1. SrVZnF6(11-20) surface (P312, trigonal), film 10.8 angstroms in thickness: r2SCAN meta-GGA VBM depth below vacuum 3.7 eV
2. Mg6AuGa (I4/mmm, tetragonal): PET-MAD-S 1.6 (machine-learned potential) elastic stiffness constant C44 42.98 GPa, ν_VRH 0.351, speed of sound (longitudinal, polycrystalline) 3.821 km/s, isotropic aggregate VS 1.830 km/s, elastic Debye temperature θD 225.4 K